r²SCAN run on Ca2Pd9As3 in C2/c, No. 15, Mn_i center finished: excess volume of the cell with one added Mn atom over the pristine cell = 19.0 Å³, net cell magnetic moment change ΔM for one added Mn atom = 4.16 Bohr magnetons